Simulation summary

monoclinic ZrO2 (P2_1/c), point defect Li_Zr, charge -1, atom: O with 1 O at 1.49 Å, 1 Li at 2.08 Å and 1 Zr at 2.17 Å, 2.1 Å from the defect by r2SCAN ΔSCF (remark: such values missed their lab check) → core-level O 1s binding-energy shift (relative to the same site in the perfect crystal) 1.68 eV, core-level O 1s binding-energy shift (relative to the mean over O's sites in the perfect crystal) 1.45 eV, initial-state part of the O 1s shift (relative to the same site in the perfect crystal) 1.44 eV, final-state (screening) part of the O 1s shift (relative to the same site in the perfect crystal) 0.24 eV
rhombohedral LaAlO3, Bi on Al's site, charge +2, atom: O with 1 Al at 1.89 Å, 1 Bi at 2.03 Å and 4 La at 2.51 to 3.11 Å, 2.0 Å from the defect by HSE06 ΔSCF on r2SCAN geometries (remark: such values missed their lab check) → core-level O 1s binding-energy shift (relative to the perfect crystal) 1.07 eV
amorphous In-Ga mixed oxide with a molar In-to-Ga ratio of 1:5, O atom (neighbours Ga at 1.86 Å (which has 5 O), Ga at 1.89 Å (5 O), Ga at 1.91 Å (4 O)), defect-free, quenched sample 6 by LAK ΔSCF on r2SCAN geometries (remark: not checked against measurements; a learned potential made the glass) → core-level O 1s binding-energy shift (relative to its element's mean in the defect-free film) 0.47 eV
hydroxylated hexagonal La2O3(0001), with 10.0 OH per nm², surface O atom (bonded to 2 La, and to Hf of the adsorbate; 0.2 Å below the adsorbate-free surface's top heavy atom) beside the adsorbed product of the step O-Hf(NMe2)3* + H2O → O-Hf(NMe2)2(OH)* + HNMe2 (earlier: Hf(NMe2)4 binds at O-H and loses NMe2 as HNMe2), coverage 0.83 per nm² by r2SCAN ΔSCF on r2SCAN+rVV10 geometries (remark: its lab check passed, but had no case like this; one of several forms of this termination; the surface is metastable, as it has a lower form; the substrate's O line converged slowly; the product may have lower forms; a little less sure, as it converged slowly) → core-level O 1s binding-energy shift (relative to the substrate's own line) 0.33 eV, final-state (screening) part of the O 1s shift (relative to the substrate's own line) 0.33 eV
bixbyite In2O3 (Ia-3), Mo_In–Mg_In, charge +2, on the In site with 6 O at 2.18 Å and the In site with 6 O at 2.13 to 2.23 Å, atom: O with 1 Mo at 1.82 Å and 2 In at 2.33 to 2.43 Å, 1.8 Å from the defect by HSE06 ΔSCF on r2SCAN geometries (remark: such values missed their lab check) → core-level O 1s binding-energy shift (relative to the perfect crystal) 1.64 eV
amorphous In-Ga oxide (In:Ga = 1:2), O atom (neighbours Ga at 1.82 Å (which has 4 O), Ga at 1.87 Å (4 O), In at 2.15 Å (5 O); 2.58 Å from the defect) at an O vacancy holding one H (charge +1; as H on metal; the missing O was bonded to 2 In and 2 Ga; nearest metals Ga at 1.9 Å, In at 2.1 Å, In at 2.3 Å, Ga at 2.5 Å and Ga at 3.7 Å) by r2SCAN ΔSCF (remark: not checked against measurements; a learned potential made the glass; the structure isn't a minimum in HSE06; without the cell's charged background, about 0.2 eV higher per unit of positive charge) → core-level O 1s binding-energy shift (relative to its element's mean in the defect-free film) 0.98 eV
amorphous indium gallium zinc oxide with an atomic ratio of In:Ga:Zn = 1:3:6, O atom (neighbours Ga at 1.90 Å (which has 4 O), Zn at 2.02 Å (4 O), In at 2.10 Å (5 O), Zn at 2.41 Å (5 O); 2.47 Å from the defect) at an O vacancy (charge 0; the missing O was bonded to 1 In, 1 Ga and 2 Zn; nearest metals Zn at 1.6 Å, Zn at 1.7 Å, In at 2.2 Å, Ga at 2.4 Å and Zn at 2.8 Å) by HSE06 ΔSCF on r2SCAN geometries (remark: not checked against measurements; a learned potential made the glass) → core-level O 1s binding-energy shift (relative to its element's mean in the defect-free film) -0.16 eV
Si0.5Ge0.5(100)(2×1) surface with one hydrogen atom bonded to each end of every dimer, O atom (in C9H21O3Ti; bonded to C and Ti; one of 3 alike) of the adsorbed product of the step Si-H* + Ti(OiPr)4 → Si-Ti(OiPr)3* + iPrOH, coverage 0.82 per nm² by PBEsol ΔSCF on r2SCAN+rVV10 geometries (remark: not checked against measurements; one random arrangement of the alloy; the product may have lower forms) → core-level O 1s binding-energy shift (relative to O bonded to C and Ti in gaseous Ti(OiPr)4) -0.24 eV